First-principles data

According to hybrid DFT (HSE06), monoclinic Al1 Cd1 Li1 Te3 [Cm, no. 8] has a volume of 31.6 Å³/atom.